First-principles data

monoclinic Zr3Si3N8 (space group No. 5), at 12 GPa by mBJ => calculated direct gap Eg,dir 2.243 eV
monoclinic Ge2Sn3SiN8 (space group No. 6) by r²SCAN => unit-cell edge length a 8.368 angstrom, unit-cell edge length b 3.216 angstrom, unit-cell edge length c 8.435 angstrom, calculated density 5.397 g cm⁻³, average nearest-neighbor distance 1.861 angstrom, β (conventional cell) 119.6 degrees